Simulation summary

- ZnCl₂* dissociation to ZnCl* + Cl* on Zn/Ru(0001) with 15.7 Zn atoms/nm², surface cell area 1.02 nm²: RPBE//rev-vdW-DF2 activation energy (E_a) relative to the adsorbed reactant state 0.05 eV, E_TS − E(separately adsorbed products) 0.13 eV, transition-state energy relative to the gas-phase reactant -0.08 eV
- reaction Ir(hfac)(CO)2* → Ir(CF3C(O)CC(CF3)O)(CO)2* + H* on Ir(211) precovered with 1.1 hfac per nm², 1.82 nm² cell, hfac: hexafluoroacetylacetonate: RPBE//rev-vdW-DF2 activation energy (E_a) relative to the adsorbed reactant state 1.46 eV, transition-state energy relative to the gas-phase reactant 0.55 eV, transition-state energy relative to that on the clean surface, both referenced to the gas phase 0.51 eV
- conversion of the ring species cyclo[C(CH₂O)CHCHCHCH]* to cyclo[C(CH₂)CHCHCHCH]* with release of O* onto Rh(100): RPBE//rev-vdW-DF2 activation energy (E_a) relative to the adsorbed reactant state 0.92 eV
- reaction Ru(Me-amd)2(CO)2* → Ru(Me-amd)(CO)2* + Me-amd* on Al-terminated RuAl(100) precovered with 1.9 CH3CH(CH2)CH3 per nm², 1.61 nm² cell, Me-amd: N,N'-dimethylacetamidinate: optB88-vdW//rev-vdW-DF2 (remark: the same calculation in rev-vdW-DF2 missed its lab check on clean surfaces' barriers; the barrier may be far too high, as the path may not begin at the reactant's lowest pose; DFT didn't follow the whole path) activation energy (E_a) relative to the adsorbed reactant state 0.91 eV, transition-state energy relative to the gas-phase reactant -2.01 eV